formula & symmetry & system & functional & remark & result \\
\hline
W$_3$Mo$_3$Pt$_2$ & P$\bar{4}$m2 & -1.2% (001) biaxial strain & PET-OMat-S (machine-learned potential) & - & elastic strain energy 3.164 meV atom⁻¹; average in-plane stress (tensile positive) -2.769 GPa \\
SrCuO$_6$I & P$\bar{3}$1c & -1% (0001) biaxial strain & DFT-PBEsol & - & elastic strain energy 2.014 meV atom⁻¹; average in-plane stress (tensile positive) -2.282 GPa \\
Mg$_2$Ga$_2$S$_5$ & P$\bar{3}$m1 & +2% (0001) biaxial strain & BEEF-vdW & - & elastic strain energy 6.561 meV atom⁻¹; average in-plane stress (tensile positive) 2.525 GPa \\
Al$_4$As$_3$Sb & R3m & +2% strain along the [0001] axis, no transverse cell relaxation & PET-OMat-S (machine-learned potential) & - & elastic strain energy 3.868 meV atom⁻¹; uniaxial stress (+ tensile, − compressive) 2.439 GPa \\
NaLi$_3$Au$_4$Br$_8$ & R$\bar{3}$m & (0001)-plane biaxial strain: +2.4%, cell clamped out of plane & vdW-DF2 & - & elastic strain energy 3.580 meV atom⁻¹; average in-plane stress (tensile positive) 0.736 GPa \\
Mg4La2AuAg & Amm2 & +3.6% biaxial strain in the (010) plane, other dimensions held & PET-MAD-S 1.6 (machine-learned potential) & - & elastic strain energy 20.26 meV atom⁻¹; average in-plane stress (tensile positive) 3.320 GPa \\
HfPdAg & I4mm & uniaxial strain ε = +1% along [110] & CHGNet 0.3.0 (machine-learned potential) & - & elastic strain energy 0.521 meV atom⁻¹; uniaxial stress (+ tensile, − compressive) 0.834 GPa \\
As$_2$Ga$_2$S$_3$Te$_3$ & R3m & -0.5% (0001) biaxial strain & r²SCAN+rVV10 & - & elastic strain energy 0.355 meV atom⁻¹; average in-plane stress (tensile positive) -0.523 GPa \\
MgGeN2 & R-3m & -0.5% uniaxial strain along [1-100] & DFT-PBEsol & - & elastic strain energy 0.384 meV atom⁻¹; uniaxial stress (+ tensile, − compressive) -2.130 GPa \\
C$_7$H$_6$ClN$_3$O$_4$S$_2$ & P1 & +1.5% (001) biaxial strain & r²SCAN+D3(BJ) & - & elastic strain energy 0.325 meV atom⁻¹; average in-plane stress (tensile positive) 0.401 GPa \\
TlAlPo$_2$ & I4/mcm & +1.5% (001) biaxial strain & rSCAN & - & elastic strain energy 1.899 meV atom⁻¹; average in-plane stress (tensile positive) 0.613 GPa \\
YScCu$_2$O$_4$ & P$\bar{3}$m1 & (0001)-plane biaxial strain: -3.6%, cell clamped out of plane & DFT-PBEsol & - & elastic strain energy 33.23 meV atom⁻¹; average in-plane stress (tensile positive) -11.12 GPa \\
CrRh$_3$ & Pm$\bar{3}$m & (001)-plane biaxial strain: +2%, cell clamped out of plane & DFT (r2SCAN) & doubtful & elastic strain energy 16.02 meV atom⁻¹; average in-plane stress (tensile positive) 9.017 GPa \\
Hf$_2$Mn$_3$Fe & R$\bar{3}$m & +2.25% (10$\bar{1}$0) biaxial strain & DFT-PBEsol & doubtful & elastic strain energy 12.47 meV atom⁻¹ \\
MgHg$_3$Se$_3$Te & P3m1 & -3% (11$\bar{2}$0) biaxial strain & DFT-PBEsol & - & elastic strain energy 9.312 meV atom⁻¹; average in-plane stress (tensile positive) -1.533 GPa \\
gamma-InSe & R3m & +1.2% (10$\bar{1}$0) biaxial strain & rev-vdW-DF2 & - & elastic strain energy 1.211 meV atom⁻¹; average in-plane stress (tensile positive) 0.554 GPa \\